## monoclinic Li2SnS3 (001) surface (C2/c)
DFT-r2SCAN results
surface energy: 0.45 J m⁻²

## monoclinic Ba3SrN2F2 (Cm)
DFT-HSE06 results
computed band-gap energy: 2.17 eV